{"compound": "Ce-doped polar orthorhombic (Pca2_1) ZrO2 with Ce on 12.5% of cation sites, the dopants filling adjacent cation planes normal to the polar phase's c axis in turn", "system": "stress-free, Zr28Ce4O64 cell", "method": "r2SCAN+rVV10", "remark": "not checked against measurements", "mean optical permittivity": 5.30}
{"compound": "tetragonal (P42/nmc) HfO2 with Yb on 6.25% of the cation sites and compensating vacancies on 1.56% of the O sites", "system": "stress-free, one quasi-random Hf30Yb2O63 cell", "method": "LDA", "remark": "not checked against measurements", "mean optical permittivity": 5.17}
{"compound": "tetragonal (P42/nmc) ZrO2 co-doped with 3.12 at.% Y and 3.12 at.% Ta (cation basis)", "system": "stress-free, one quasi-random Zr30YTaO64 cell", "method": "GGA-PBEsol", "remark": "not checked against measurements", "mean optical permittivity": 5.57}
{"compound": "tetragonal (P42/nmc) HfO2 co-doped with 6.25 at.% Ca and 6.25 at.% Mo (cation basis)", "system": "stress-free, one quasi-random Hf28Ca2Mo2O64 cell", "method": "HSE", "remark": "not checked against measurements; the tetragonal cell is distorted, and is tetragonal only on average; the cell is held, and may deform if free", "mean optical permittivity": 4.46}
{"compound": "tetragonal P42/nmc phase of Hf0.5Zr0.5O2 with Y (12.5% of cation sites) and Ce (6.25% of cation sites), charge-balanced by vacancies on 3.12% of the O sublattice", "system": "stress-free, one quasi-random Hf13Zr13Y4Ce2O62 cell", "method": "HSE", "remark": "not checked against measurements; the tetragonal cell is distorted, and is tetragonal only on average; nearer to cubic than to tetragonal", "mean optical permittivity": 4.53}
{"compound": "monoclinic (P21/c) ZrO2 with Dy on 12.5% of the cation sites and compensating vacancies on 3.12% of the O sites", "system": "stress-free, one quasi-random Zr28Dy4O62 cell", "method": "r²SCAN", "remark": "not checked against measurements", "mean optical permittivity": 4.70}
{"compound": "Ce-doped tetragonal Hf0.5Zr0.5O2 (P42/nmc) with 25% of the cation sites substituted", "system": "stress-free, one quasi-random Hf12Zr12Ce8O64 cell", "method": "GGA-PBEsol", "remark": "not checked against measurements", "mean optical permittivity": 6.05}
{"compound": "t-ZrO2:La (P42/nmc) with 18.8% La on the cation sublattice and 4.69% charge-compensating V_O on the O sublattice", "system": "stress-free, one quasi-random Zr26La6O61 cell", "method": "r2SCAN+rVV10", "remark": "not checked against measurements; the tetragonal cell is distorted, and is tetragonal only on average; nearer to cubic than to tetragonal", "mean optical permittivity": 4.92}
{"compound": "Ge-doped tetragonal ZrO2 (P42/nmc) with 3.12% of the cation sites substituted", "system": "stress-free, one quasi-random Zr31GeO64 cell", "method": "HSE", "remark": "not checked against measurements", "mean optical permittivity": 4.72}
{"compound": "monoclinic ZrO2, space group P21/c, doped with cadmium (6.25% of cation sites) and containing 3.12% compensating oxygen vacancies", "system": "stress-free, one quasi-random Zr30Cd2O62 cell", "method": "GGA-PBEsol", "remark": "not checked against measurements", "mean optical permittivity": 5.22}
{"compound": "t-ZrO2:Al (P42/nmc) with 6.25% Al on the cation sublattice and 1.56% charge-compensating V_O on the O sublattice", "system": "clamped to the polar phase's (111) plane at +3% biaxial strain, in its own lowest orientation, one quasi-random Zr30Al2O63 cell", "method": "GGA-PBEsol", "remark": "not checked against measurements; the tetragonal cell is distorted, and is tetragonal only on average", "mean optical permittivity": 5.33}
{"compound": "polar Pca2₁ HfO2 with anion-site N at 9.38% and charge-compensating O vacancies at 4.69% of the O sites", "system": "stress-free, Hf32O55N6 cell", "method": "r2SCAN+rVV10", "remark": "not checked against measurements", "mean optical permittivity": 4.97}